Simulation summary

rutile TiO2, nearest-neighbor V(O)–Mg(Ti) pair, charge -1, spin 1/2, about C1 symmetry, nucleus: O with 3 Ti at 1.88 to 2.04 Å, 2.04 Å from the atom with the most spin, mean of 2 alike; DD-PBE0 on HSE06 geometries (remark: the sign means little, as η is near 1); ¹⁷O NQCC 1.15 MHz
α-Al2O3, Ir(i) center, charge 0, spin 1/2, about C1 symmetry, nucleus: O with 3 Al at 1.84 to 1.88 Å and 1 Ir at 2.01 Å, 2.01 Å from the atom with the most spin; r²SCAN on HSE06 geometries (remark: this charge is never the stable one); ¹⁷O NQCC -4.03 MHz; local spin population from Voronoi analysis 0.062 electrons
zircon-type HfSiO4, vanadium substitutional on Hf, charge 0, spin 1/2, about D2d symmetry, nucleus: O with 1 Si at 1.62 Å and 2 Hf at 2.12 to 2.26 Å, 4.04 Å from the atom with the most spin, mean of 8 alike; DD-PBE0 on HSE06 geometries (remark: the sign means little, as η is near 1); ¹⁷O NQCC -2.84 MHz
Si2N2O (space group No. 36), nearest-neighbor P(Si)–B(Si) pair, charge +1, spin 1/2, about C1 symmetry, nucleus: O with 1 B at 1.43 Å and 1 Si at 1.62 Å, 2.47 Å from the atom with the most spin; r²SCAN on HSE06 geometries (remark: not fully relaxed); ¹⁷O NQCC -6.33 MHz; local spin population from Voronoi analysis 0.062 electrons